DFT results

r2SCAN gives tetragonal Co-Pd-Zn compound Co2PdZn2 [P4/mmm] (remark: the magnetic order is undecided) a net spin moment of 0.00 μB/atom.